First-principles data

PBEsol run on Y8As4PSe3 in R-3m, No. 166, As(i)[0], 32-atom supercell finished: density of states within about 0.4 eV of the Fermi level = 0.291 states/eV per atom
PET-OMat-S (machine-learned potential) run on Mn10FeNiCo8 in I4/mmm finished: shear modulus (Hill average) = 89.44 GPa, Young's modulus (Hill average) = 226.5 GPa, highest zone-centre vibration of the computed cell = 292.4 cm⁻¹, energy of mixing from Mn5FeCo4 and Mn5NiCo4 in the P4/mmm structure = 3.177 meV/atom, Poisson's ratio (Hill average) = 0.267, longitudinal speed of sound in a polycrystal = 5.895 km/s
SCAN run on TiIrP in P31m, No. 157, C(P) (9-fold site), 1 in every 9 substituted (remark: doubtful: it includes the strain energy of another functional's geometry) finished: substitution energy = 2.61 eV
PBEsol run on Au13Cu2 in P-1, No. 2 finished: formation energy = -0.01 eV per atom
r²SCAN run on MgV5Ru6 in Immm, (001) surface, 18.9 Å film finished: density of states within about 0.2 eV of the Fermi level = 0.915 states/eV per atom
PBEsol run on Cs2BeO2 in C2/m, No. 12, V(O)[0] (next to 2 Be), 30-atom supercell finished: theoretical widest gap near the Fermi level = 1.633 eV, theoretical gap between filled and empty levels = 1.091 eV
r²SCAN run on Pt3Ag2(0001) slab in R-3m, No. 166, t_film = 11.7 Å finished: work function = 5.86 eV
PBEsol+DMFT run on WVS3Te in P3m1, No. 156, S(Te)[0] (next to 3 W), 36-atom supercell finished: largest lasting moment of a d shell in the paramagnet = 0.741 μB, largest instantaneous moment of a d shell = 1.952 μB
r2SCAN+rVV10 run on MgPt3 in Cmmm, Li substituting for Mg, 1 in 8 finished: substitution energy = 0.47 eV
r²SCAN run on TiVO3 in R32, neutral V vacancy, 40-atom cell, from the pure elements finished: formation energy = 2.52 eV
PBEsol run on ZrCoSi3 in Cmmm, No. 65 finished: density of states within about 0.4 eV of the Fermi level = 0.324 states/eV per atom
rVV10 run on B2S2O9 in C2, No. 5, sheet, N = 3 layers finished: electron affinity = 3.11 eV
optB88-vdW run on MgTeMoO6 in P21212, No. 18, sheet, N = 2 layers (remark: doubtful) finished: hole mass (harmonic mean over directions) = 3.302 m_e
r2SCAN+rVV10 run on Sc2CoSi2 in P4/mbm, No. 127 finished: volume = 15.7 Å³ per atom
SOGGA11 run on TiRh2Sn in I4/mmm, No. 139, Sn(Ti)[0], relative to the pure elements, supercell of 32 atoms (remark: doubtful: it includes the strain energy of another functional's geometry) finished: formation energy = 2.27 eV
PBEsol run on wolframite-type scandium niobate, Mo(Nb), 1 in every 4 substituted finished: substitution energy = 3.28 eV